DFT results

[r2SCAN on HSE06 geometries] hexagonal La₂O₃ [P3̄m1], La-site C (C_La), charge +3, spin 1, about C1 symmetry, nucleus: La with 7 O at 2.35 to 2.77 Å, 2.77 Å from the atom with the most spin (remark: a lower, rearranged state exists; not fully relaxed; the isotropic part lacks core polarization): ¹³⁹La Fermi contact hyperfine coupling = -11.3 MHz, lanthanum-139 axial hyperfine parameter b (with A∥ = a + 2b) = 0.84 MHz